Simulation summary

crystal  symmetry  system  theory  remark  result
In₄AlP₄As  Imm2, no. 44  (010) in-plane biaxial strain of +3%, no out-of-plane cell relaxation  HSE06  -  average nearest-neighbor distance 2.562 angstrom; distance from aluminum to the closest atom in its first coordination shell 2.487 angstrom; distance from Al to its farthest first-shell neighbor 2.511 angstrom
HfTa₂Mo  P4/mmm, no. 123  at the lattice parameters of TiTa₂Mo  PBEsol  -  average nearest-neighbor distance 2.751 angstrom; mean distance d_avg of the 14 nearest atoms from the Hf site 3.021 angstrom
MnFe2Ni  I4/mmm  +2% biaxial strain in the (001) plane, other dimensions held  PBEsol  doubtful  average nearest-neighbor distance 2.492 angstrom; distance from iron to the closest atom in its first coordination shell 2.492 angstrom; distance from Fe to its farthest first-shell neighbor 2.510 angstrom
2H-silicon carbide  -  under +1.5% shear between [11̄00] and [112̄0]  r²SCAN  -  average nearest-neighbor distance 1.878 angstrom; distance from silicon to the closest atom in its first coordination shell 1.878 angstrom; distance from Si to its farthest first-shell neighbor 1.897 angstrom